DFT results

Compound & Symmetry & System & Method & Calculated band gap [eV] \\
\hline
GaBP2 & P-4m2 & at 1.5 GPa & GW (G0W0@PBE) & 1.07 \\
LiScS2 & R-3m & at 8 GPa & GW (G0W0@PBEsol) & 2.38 \\